Formula & System & Functional & Remark & ΔH_298K for the reaction [eV] \\
\hline
reaction Cu(hfac)(cod)(g) + 2 Al(C2H5)3(g) → CuAl2(s) + cod(g) + 3/5 CHCCHCCF2(g) + 6 C2H4(g) + 2 CO(g) + 1/2 H2(g) + 24/5 HF(g) & cod: 1,5-cyclooctadiene, hfac: hexafluoroacetylacetonate & ωB97M-V with measured sublimation enthalpies and rev-vdW-DF2's formation energy of the solid & this method missed its lab check & 6.27 \\
Mo(C$_{6}$H$_{6}$)$_{2}$ (g) + 8 O$_{3}$ (g) = Mo (s) + 12 CO$_{2}$ (g) + 6 H$_{2}$ (g) & - & ωB97M(2) with measured sublimation enthalpies & the same calculation in ωB97M-V missed its lab check & -65.91 \\
the reaction Ni(EtCp)2(g) + SiH4(g) → NiSi(s) + EtCpH(g) + cyclo[C(CHCH3)CHCHCHCH](g) + 2 H2(g) & EtCpH: 1-ethylcyclopentadiene & ωB97M-V with measured sublimation enthalpies and rev-vdW-DF2's formation energy of the solid & this method missed its lab check & -0.78 \\
reaction Ru(acac)2(CO)2(g) + 4 Al(CH3)2Cl(g) + 2 H2(g) → RuAl2(s) + 2 Al(CH3)Cl2(g) + CH3CCC(CH3)O(g) + CH3CHO(g) + CH3CCH(g) + 2 CO(g) + 6 CH3(g) + 2 H2O(g) & acac: acetylacetonate & ωB97M(2) with measured sublimation enthalpies and rev-vdW-DF2's formation energy of the solid & the same calculation in ωB97M-V missed its lab check & 13.87 \\